First-principles data

DFT-HSE06 run on orthorhombic Nb2CaO4 (space group #57) finished: theoretical smallest direct gap = 2.38 eV, theoretical band gap with SOC = 2.07 eV, density = 5.53 g/cm3, formation energy ΔE_cp relative to the most competing phases = -95 meV/atom
DFT-r2SCAN run on orthorhombic ZnHf4N2 (space group #63) finished: density = 12.88 g/cm3, formation energy ΔE_cp relative to the most competing phases = 10 meV/atom, cohesive energy per atom = 6.45 eV atom⁻¹, total DOS at the Fermi energy = 0.26 per eV per atom
DFT-r2SCAN run on orthorhombic Cd5Pr2 (space group #72) finished: B_0 = 57 GPa
r2SCAN+rVV10 run on monoclinic thorium tritelluride (ThTe3) (space group #11), (001) surface finished: ionisation energy = 5.84 eV
DFT-r2SCAN run on cubic Tc2TiSb (space group #225) finished: formation energy per atom = -0.40 eV atom⁻¹
DFT-HSE06 run on tetragonal Zn2SeS (space group #115) finished: phonon thermal conductivity in the direction of highest conductivity at 300 K from HSE06 Boltzmann transport calculations = 19.45 W/(m K)
Boltzmann equation in PET-MAD, on a structure that the potential relaxed and DFT didn't run on trigonal Zn3MgO4 (space group #156), temperature: 300 finished: isotropic average of the lattice thermal conductivity κ_l at 300 K from MLP-based BTE calculations = 36.86 W/(m K), κ_ph at 300 K along the most thermally conductive direction, from the BTE using a machine learning potential (MLP) = 41.20 W/(m K), phonon thermal conductivity κ_ph in the direction where it is lowest, from the Boltzmann equation with an ML potential at 300 K = 28.16 W/(m K), anisotropy factor κ_lat(max)/κ_lat(min) at T = 300 K from the BTE with MLIP force constants = 1.46, average isotopically pure lattice thermal conductivity at 300 K (BTE, machine-learning potential) = 40.31 W/(m K), mean ratio of phonon linewidth to phonon frequency at 300 K from the Boltzmann equation with MLIP force constants = 0.76 %
DFT-r2SCAN run on monoclinic FeCa2N2 (space group #12) finished: B_0 = 80 GPa
HSE06, with r2SCAN's spin-orbit correction run on monoclinic Sb2AsS2 (space group #12) finished: theoretical photodiode band gap = 0.61 eV
DFT-r2SCAN run on tetragonal BeHgS2 (space group #122) finished: r2SCAN Boltzmann-transport lattice thermal conductivity κ_l along the best-conducting direction at 300 K = 2.13 W/(m K)
r2SCAN+D4 run on orthorhombic tetraarsenic triselenide (As4Se3) (space group #62) finished: density = 4.41 g/cm3, formation energy ΔE_cp relative to the most competing phases = 15 meV/atom
Meep, on r2SCAN run on orthorhombic Ga2Ag3Ca (space group #65) finished: WGP extinction ratio at 365 nm = 20.5 dB, optical transmission through the wire-grid polarizer (WGP) at 365 nm = 65 %
r2SCAN, quasi-harmonic to first order run on CaAs2O6 (space group P-31m) finished: c-axis CTE at 300 K (r2SCAN) = 8.1 10⁻⁶/K
HSE06 with independent particles, at long wavelengths run on K2VF5 (space group P4/mmm) finished: Δn(ω→0) (IPA on HSE06 bands) = 0.029, static refractive index (HSE06, independent-particle approximation) = 1.40
DFT-r2SCAN run on ErAl3(BO3)4 (space group R32) finished: density = 4.50 g/cm3, formation energy ΔE_cp relative to the most competing phases = -16 meV/atom
r2SCAN, from the Fermi surface run on hexagonal Au3Ac (space group #194) finished: mean plasma energy ħω_p = 4.06 eV